## the reaction Ta(NH3)Cp(CO)3* → Ta(NH3)Cp(CO)2* + CO* on N-terminated ε-TaN(10-11)
r²SCAN+rVV10//rev-vdW-DF2 results
remark: the same calculation in rev-vdW-DF2 missed its lab check; the barrier may be too low, as DFT didn't follow the whole path
Ea from the adsorbed reactant: 0.52 eV

## RP-structured Ba₅Ti₄O₁₃, stress-free, space group Fmm2, the ideal Ruddlesden-Popper cell's axes a ≤ b, single domain at 0 K and fixed strain
DFT-PBEsol results
remark: the same calculation in r2SCAN+rVV10 missed its lab check; functionals disagree over twofold along one direction; the cell is polar, so this may be a frozen ferroelectric's response
lowest principal static dielectric constant: 42.0
intermediate principal static dielectric constant: 51.0
highest principal value of the static permittivity tensor: 65.6

## bare Au(100) following sulfur adsorption, 11.9 × 10¹⁴ cm⁻² S added, removal of one surface atom as Au(g), 1.34 nm^2 surface supercell
rev-vdW-DF2//r²SCAN+rVV10 results
remark: not checked against measurements; a rebuilt layer, which a real surface needn't reach; an upper bound
removal energy of the most easily removed site found, with surface species providing any ligands: 3.63 eV

## initially bare Si(100), with buckled dimers (p(2×2)), after adding 10.2 Cl per nm², one impact of a neutral 15 eV Ar atom, incident along the normal, aimed at a point 0.1 Å from the highest Si atom, on a line that passes 1.85 Å from Cl 1.0 Å above the top and 0.10 Å from Si at the top, slab at 0 K
r²SCAN molecular dynamics results
remark: not checked against measurements; one trajectory, not a mean
N_broken, slab bonds still broken between remaining atoms after relaxing: 0.00